| compound | case | functional | remark | result |
|---|---|---|---|---|
| the gas-phase protolysis SiF4 + HI → SiF3I + HF | - | CCSD(T)//ωB97X-D3(BJ) | the same calculation in ωB97M-V missed its lab check on activation energies; its basis overbinds saddles with such heavy atoms, so the barrier is probably too low | activation enthalpy at 298 K (from separated reactants, singlet path) 191.3 kJ/mol |
| a Si dangling bond (backed by three O) near the interface of SiO2 on Si0.75Ge0.25(001) strained to Si | 3.6 Å into the amorphous SiO2 from interface 2, total charge 0, reaction: Si-Cl + H2O → Si-OH + HCl | HISS | one path at one site in one model; the reactants have a lower arrangement; not checked against measurements | energy of the initial state relative to the neutral passivated site alone and H2O in the gas 0.02 eV |